Calculated properties

compound	case	theory	remark	isotropic ⁶⁹Ga hyperfine coupling a [MHz]	axial ⁶⁹Ga hyperfine coupling b (A∥ = a + 2b) [MHz]
α-GaN	substitutional Hg impurity at the Ga site, charge 0, spin 1/2, about Cs symmetry, nucleus: Ga with 4 N at 1.92 to 1.96 Å, 5.18 Å from the atom with the most spin, mean of 2 alike	HSE06	the isotropic part lacks core polarization	-10.4	1.83